{"compound": "hexagonal BAs", "space_group": "P6_3/mmc", "system": "nanosheet, 1-layer-thick film", "method": "rev-vdW-DF2", "cleavage energy Ecl [J m⁻²]": 0.32}
{"compound": "CsCl-type CoBe", "system": "(110) face, 11.0 Å thick film", "method": "PBE", "surface energy σ [J m⁻²]": 2.71}
{"compound": "trigonal ordered ZnS0.5Se0.5", "space_group": "P3m1", "system": "(11-20) face, 5.8 Å thick film", "method": "LDA", "electron affinity (EA) [eV]": 3.56}
{"compound": "hexagonal Mo3NaSe3", "space_group": "P6_3/m", "method": "PBEsol", "heat of formation [eV/atom]": -0.65}
{"compound": "Si3C2Ge", "space_group": "C2221", "method": "PW91", "orientationally averaged effective hole mass (harmonic average) [mₑ]": 0.381}
{"compound": "cubic GaP", "system": "(110) face, 7.7 Å thick film", "method": "rSCAN", "electron affinity (EA) [eV]": 4.22, "experiment": "electron affinity = 3.45 eV (single crystal, (110) face, cleaved surface, approximate preliminary value, photoemission)"}
{"compound": "Ti3Co3GeSi2", "space_group": "P31m", "system": "neutral Ge-on-Si antisite, 27-atom cell, from the pure elements", "method": "PBEsol", "defect formation energy [eV]": 0.52}
{"compound": "orthorhombic SnZn2Mg2SiO8", "space_group": "Imm2", "method": "r2SCAN", "cell volume per atom [Å3/atom]": 10.5}